Simulation summary

When the hcp Ru(0001) / W-terminated W5Si3-type W5Si3(110) junction (listed from the bottom up, matched at 16:3 surface cells, strained by up to 0.9%, each crystal's close-packed rows turned from the last one's by 9°) is calculated with DFT (r2SCAN) (remark: this method missed its lab check; an idealized interface; a lower structure may exist), the Wad of the Ru/W5Si3 interface with Ru below is 5.35 J/m^2.